Simulation summary

Within HSE06 hybrid DFT, HfTi2V6Mn3 (Immm) (-1.2% biaxial strain in the (001) plane) is found to have a volume of 13 Å³ per atom.
Within optB88-vdW, uzonite (As₄S₅) (P = 4 GPa) is found to have a calculated smallest direct gap of 1.666 eV.
Sn6Se2Te3S (C2) was studied in r2SCAN meta-GGA, where its lowest optical phonon at the zone centre (negative if imaginary) equals -54.14 cm⁻¹.
Within GGA-PBEsol, MgZn₃Ge₄As₈ (P1, no. 1) is found to have a shear modulus (Hill average) of 34.49 GPa, a Young's modulus (Hill average) of 87.85 GPa, a Poisson's ratio (Hill average) of 0.274, a longitudinal speed of sound in a polycrystal of 4.690 km/s and a transverse speed of sound in a polycrystal of 2.619 km/s.
Within r²SCAN+D3(BJ), B₂Cl₃I₃ (P6̄, no. 174) (P = 1.5 GPa) is found to have a volume of 30 Å³ per atom.
Within GGA-PBEsol, Zn₄SeTe₃ (Pmm2, no. 25) (remark: doubtful) is found to have a static permittivity of 11.
Sc₃Ag₂ (P3̄m1, no. 164) was studied in AM05+SOC, where its density of states within about 0.2 eV of the Fermi level equals 1.332 states/eV per atom.
CaLaCu (Cmcm, no. 63) was studied in GGA-PBEsol, where its lowest optical phonon at the zone centre (negative if imaginary) equals 57.03 cm⁻¹.
Within HSE06+D3(BJ), kawazulite (Bi₂Te₂Se) (strained +1.8% in shear between [112̄0] and [11̄00]) is found to have a calculated smallest direct gap of 0.359 eV, an energy relative to the unstrained cell of 1.081 meV/atom and a shear stress of 0.626 GPa. In the lab, unstrained Bi2Te2Se (R-3m) shows a band gap of 0.3 eV.
Within MACE-MPA-0 (machine-learned potential), RbK2LaI6 (R3) is found to have an energy of formation of -1.7 eV per atom.
Within GGA-PBEsol, Ca₃Sn₂PbTe₆ (C2/m, no. 12) (biaxially strained by +1% in the (001) plane, cell otherwise fixed) (remark: without LO-TO splitting) is found to have a top optical phonon of 161 cm⁻¹.
Within CAM-B3LYP, Cd₂Mg₂SSe₃ (Amm2, no. 38) is found to have a volume of 27 Å³ per atom.
gamma-MoC (P6̄m2, no. 187) (biaxially strained by +3% in the (101̄0) plane, cell otherwise fixed) was studied in MS2, where its density of states within about 0.2 eV of the Fermi level equals 0.215 states/eV per atom, its mean Fermi velocity equals 5.190 10⁵ m/s, its energy relative to the unstrained cell equals 49.75 meV/atom and its mean in-plane stress, positive in tension equals 24.32 GPa.
Within GAM, CsOsF₆ (R3̄, no. 148) ([11̄00] axis strained uniaxially by +1.5%) is found to have a net moment of 0.4 μB per atom.
Within r2SCAN meta-GGA, Ti₂Hf₂CN₃ (Imm2, no. 44) is found to have a calculated band gap of 0.0 eV.
Ba₂CaSnS₄ (P2/m, no. 10) was studied in PBEsol+D3(BJ) (remark: doubtful: it includes the strain energy of another functional's geometry), where its energy of formation equals -1.8 eV per atom.